Simulation summary

Task: estimate the HSE06 result for CaAl2Ge2O8 (P-3).
Answer: calculated band gap 5.7 eV

Task: estimate the r2SCAN result for MgPdPtCu (F-43m).
Answer: G-modulus 53.9 GPa, Young's modulus (Y) 145 GPa, negative ratio of transverse to axial strain 0.34, theoretical density 11.3 g/cm3, bulk modulus 153 GPa and universal elastic anisotropy index 2.8

Task: estimate the r2SCAN result for Nb3AuGa (P213).
Answer: Fermi-level DOS including spin-orbit effects 0.41 per eV per atom

Q: What does r2SCAN give for alpha-Na2UO4?
A: The bulk modulus K is 65 GPa.

Q: What does r2SCAN give for Fe3Co4Ge (P4/mmm)?
A: The minimum iron–cobalt bond distance d_min is 2.45 Å and the minimum cobalt–germanium bond distance d_min is 2.48 Å.

Q: What does r2SCAN give for NbPtAu (Cmcm)?
A: The elastic constant C44 is 78.9 GPa, the elastic constant C55 is 51.5 GPa and the elastic constant C66 is 67.9 GPa.

Q: What does r2SCAN give for Hf2AlGe3 (Amm2)?
A: The density of states at the Fermi level is 0.23 per eV per atom.

Task: estimate the r2SCAN result for MgZr5In6 (C2/m).
Answer: worst-axis ρ0λ 36.6 ×10⁻¹⁶ Ω m²